Computed values

crystal & case & functional & remark & activation energy from the adsorbed reactant [eV] \\
\hline
MoOCl$_4$* → MoOCl$_3$* + Cl* on Mo(110) precovered with 10.7 O/nm² & 1.12 nm² cell & rev-vdW-DF2 & this method missed its lab check on clean surfaces' barriers; the layer rearranges into a higher form than its reference, and a lower one may exist; a pose with a barely broken bond is lower; an adsorbed state may be short-lived; it may split as it lands; the layer has a lower arrangement that the search missed; the barrier may be far too high, as the path may not begin at the reactant's lowest pose; a lower path, on which other bonds change too, may exist & 0.48 \\
the reaction CH3N(CH3)CH2CHN(C)CH3* → CH3N(CH2)CH2CHN(C)CH3* + H* on Al/Co-terminated CoAl(110) & - & rev-vdW-DF2 & this method missed its lab check & 0.67 \\